{"formula": "bare Ru(0001)", "case": "surface Ru atom (bonded to 9 Ru, and to Hf of the adsorbate; level with the adsorbate-free surface's top heavy atom; one of 2 alike) beside reacted HfCp2Cl2 (split into C10H10ClHf (on Ru) and Cl (on Ru)), coverage 0.99 per nm²", "xc": "PBEsol ΔSCF on r2SCAN+rVV10 geometries", "remark": "its lab check passed, but had no case like this; other products may be lower", "Ru 3d5/2 BE (vs. EF, one-point calibration to experiment) [eV]": 279.54, "Ru 3d5/2 chemical shift referenced to the substrate's own Ru 3d5/2 line [eV]": -0.46}
{"formula": "clean (110) surface of RuAl", "case": "surface Ru atom (bonded to H, 6 Al and 4 Ru, and to S of the adsorbate; 0.2 Å above the adsorbate-free surface's top heavy atom) beside reacted BuSH (split into C4H9S (on Ru) and H (on Ru)), surface concentration Γ = 1.00 nm⁻²", "xc": "PBEsol ΔSCF on r2SCAN+rVV10 geometries", "remark": "its lab check passed, but had no case like this; its calibration, in a metal, may not carry over; other products may be lower", "Ru 3d5/2 BE (vs. EF, one-point calibration to experiment) [eV]": 279.07}
{"formula": "0.25 ML O(fcc)/Ir(111)-(2×2)", "case": "Ru atom (in C14H17Ru; bonded to 10 C) of the adsorbed product of the step Ru(EtCp)2 → C14H17Ru* + H* (Ru(EtCp)2 dissociates at a C-H bond of an ethyl's CH3), surface concentration Γ = 0.98 nm⁻²", "xc": "RPBE ΔSCF on r2SCAN+rVV10 geometries", "remark": "its lab check passed, but had no case like this; its calibration, in a metal, may not carry over; the product may have lower forms; less sure for a transition metal in a compound", "Ru 3d5/2 BE (vs. EF, one-point calibration to experiment) [eV]": 279.86}